First-principles data

crystal	case	functional	remark	Al(film)–Mo(electrode) contacts per unit interface area [per nm²]	shortest contact distance between film Al and electrode Mo atoms [angstrom]	average Al–Mo contact length (Al in the film, Mo in the electrode) [angstrom]
short-circuited Mo(110)/wurtzite AlN(0001)/Mo(110) capacitor	8 cation planes thick, bcc Mo strained to fit the film, abrupt single-domain model, at the interface that the polarization points toward	r2SCAN+rVV10	not checked against measurements	21.6	2.74	2.94